* the reaction IrCp(CO)2* → IrCp(CO)* + CO* on Ir(111) precovered with 5.0 O per nm², 1.61 nm² cell: optB88-vdW//rev-vdW-DF2 (remark: the same calculation in rev-vdW-DF2 missed its lab check on clean surfaces' barriers) energy of the transition state relative to the gas-phase reactant -2.22 eV
* hydroxylated α-cristobalite SiO2(101) (single silanols, 4.9 OH/nm²), band of the O-H stretch of weakly hydrogen-bonded OH bonded to Si (one mode per cell) at the reacting site before the step O-SiMe3* + MgCp2 → O-Mg(C5H5)* + Si(C5H5)Me3 (earlier: SiMe3(NMe2) binds at O-H and loses NMe2 as HNMe2), 1.6 nm² supercell: GGA-PBEsol (remark: not checked against measurements) infrared intensity (per cell, field normal to the surface) 0.6 km/mol
* Ta(110) whose terrace holds 0.8 Cl atoms per nm², etch step *TaO + *Cl → TaOCl(g) (the Ta is an adatom, and takes Cl from the terrace), surface unit cell of 1.23 nm²: transition-state theory on r2SCAN+rVV10 (remark: not checked against measurements; the products lie above the transition state) log10 of the rate constant of crossing the barrier in s⁻¹ (from the start of the path, 25 °C) 5.5, log10 of the rate constant of crossing the barrier in s⁻¹ (from the start of the path, 250 °C) 8.6, log10 of the rate constant of crossing the barrier in s⁻¹ (from the start of the path, 600 °C) 10.3
* reaction H2* + I* → HI* + H* on Mo/Si-terminated tetragonal MoSi2(110): rev-vdW-DF2 (remark: this method missed its lab check) activation barrier from the separately adsorbed reactants 1.33 eV
* amorphous In-Ga-Zn oxide (In:Ga:Zn = 1:2:1), O atom (bonded to 1 In and 2 Ga at 1.85 to 2.11 Å), defect-free, quenched sample 8: r²SCAN (remark: such values missed their lab check; a learned potential made the glass) quadrupole coupling C_Q of ¹⁷O 4.95 MHz, field-gradient asymmetry η 0.34
* interstitial H near the interface of amorphous Al2O3 on monolayer MoS2, 2.4 Å into the amorphous Al2O3 from interface 1, bonded to 1 O at charge +1, bonded to 1 H at charge -1: HSE06+D3(BJ) (remark: one site in one model; its depth differs with its charge) net spin moment (charge state +1) 0.00 μB, length of the H atom's shortest bond, to O (charge state +1) 0.964 Å, intrinsic atomic orbital (IAO) charge of the H atom (charge state +1) 0.42 e
* CH2CHCH(a) → C2H2(a) + CH2(a) at the Al-terminated NiAl(100) surface: RPBE//rev-vdW-DF2 (remark: not checked against measurements) reaction energy (each species adsorbed separately) -0.39 eV
* silicon carbodiimide nitride (space group Aea2, orthorhombic), Pd atom occupying a C lattice site (Pd_C): HSE (remark: less sure for a partly filled d or f shell; the host's gap may be too narrow) transition level above valence band (+1/0) 1.17 eV, transition level below conduction band (+1/0) 4.61 eV, transition level above valence band (0/-1) 2.85 eV, transition level below conduction band (0/-1) 2.94 eV, transition level above valence band (-1/-2) 3.36 eV, transition level below conduction band (-1/-2) 2.42 eV